Calculations on hafnium metal (P6_3/mmc, #194) with r²SCAN yield a Hf 5d orbital occupancy per atom of 3.0 and a Hf 5d-band center vs. E_F (occupied states) of -1.59 eV.

With r²SCAN, we obtain for Ni9NdSi2 (I4_1/amd, #141) a cell volume per atom of 12.1 Å³ per atom.

With r2SCAN shifted to the HSE06 gap, we obtain for BaCaF4 (P4/mmm) a long-wavelength refractive index of 1.49, an electronic contribution to the dielectric constant of 2.23, a n at 589 nm of 1.50, a birefringence in the long-wavelength limit of 0.006, a birefringence at a wavelength of 589 nm of 0.006 and a reciprocal dispersive power of 95.

With r²SCAN, we obtain for AgHfSc4 (P4/mmm, #123) a N(E_F) including spin-orbit coupling of 1.19 per eV per atom.